Calculated properties

ordered Zr₀.₄Ti₀.₆N (R3̄m), (0001) in-plane biaxial strain of -3% by PBEsol => volume 10 Å³ per atom
La₂IrSn₄ (Amm2), (010) plane strained biaxially by +3%, remaining dimensions unchanged by PBEsol => mean distance to the nearest neighbour 2.896 Å, shortest distance from Sn to its first shell of neighbours 2.589 Å, longest distance from Sn to its first shell of neighbours 3.384 Å
MnBiS₂Cl (C2/m), (001) in-plane biaxial strain of +2% by PBEsol (remark: doubtful: the gap is so narrow that the bands may be inverted) => electron effective mass 0.62 electron masses
Sr₂MnCoO₆ (P4/mmm) by LAK => calculated band gap 0.0 eV
TaVCN (P31m), +1.5% uniaxial strain along [11-20], other dimensions held by PBEsol => density of states within about 0.4 eV of the Fermi level 0.615 states/eV per atom, energy relative to the unstrained cell 3.752 meV/atom, uniaxial stress, positive in tension 8.277 GPa
PbCdS₂ (P3m1) by PBEsol => volume 29 Å³ per atom
Sn4SiGe3 (P3m1), -1.5% biaxial strain in the (0001) plane by PBE+rVV10L => density of states within about 0.2 eV of the Fermi level 0.132 states/eV per atom
Pb₃SnTe₄ (P4/mmm) by PBE => lattice constant a 4.614 Å, lattice constant c 13.09 Å, density 7.453 g/cm³, mean distance to the nearest neighbour 3.249 Å
ordered Mg₀.₅Zn₀.₅O (P4/mmm) by r²SCAN => energy relative to the C2/m order -0.435 meV/atom
BaFe2TiO6 (R-3c) by r²SCAN => magnetic moment 0.0 μB per atom
LaTiNO₂ (Pmma) by HSE06 => calculated band gap 1.8 eV
Ta3NbO10 (Pm), +3% biaxial strain in the (100) plane by PBEsol => longest distance from Nb to its first shell of neighbours 2.289 Å, strain normal to the (100) plane -2.070 %
Ta₄C₅ (I4/m), (001) plane strained biaxially by +2%, remaining dimensions unchanged by LDA => calculated band gap 0.0 eV
NbWC (P4/nmm) by r²SCAN => formation energy -0.4 eV per atom
ordered CdSe₀.₅S₀.₅ (F4̄3m) by Stillinger-Weber (force field) => volume 26 Å³ per atom
18H-SiC (P3m1), +1% biaxial strain in the (11-20) plane by PBEsol => energy relative to the unstrained cell 3.455 meV/atom, mean in-plane stress, positive in tension 5.344 GPa
CsAg₃O₂ (P3̄m1), (0001) in-plane biaxial strain of -1.6% by PBE => energy relative to the unstrained cell 1.872 meV/atom, mean in-plane stress, positive in tension -0.655 GPa
Zr₃VC₄ (Pm3̄m) by rev-vdW-DF2 => density of states within about 0.2 eV of the Fermi level 0.358 states/eV per atom
Cu₂Hg₂N (P4/mmm) by LAK (remark: doubtful: it includes the strain energy of another functional's geometry) => formation energy 0.5 eV per atom
Hf₂ZrCAs (R3m) by PET-MAD-S 1.6 (machine-learned potential) => elastic constant C44 58.53 GPa, Poisson's ratio (Hill average) 0.281, longitudinal speed of sound in a polycrystal 4.557 km/s, transverse speed of sound in a polycrystal 2.515 km/s, elastic Debye temperature 319.6 K
beta-Li₃PO₄ (Pmn2₁), (100) plane strained biaxially by +1.5%, remaining dimensions unchanged by PBE => static dielectric constant 6
ZnSnSeTe (R3m) by PET-OMat-S (machine-learned potential) => lowest optical phonon at the zone centre (negative if imaginary) 16.80 cm⁻¹
Rb₂Ni₂Si₂O₇ (P3̄1m) by PBE+U => magnetic moment 0.0 μB per atom
YGaAl₂O₆ (Cm) by LDA => calculated band gap 3.2 eV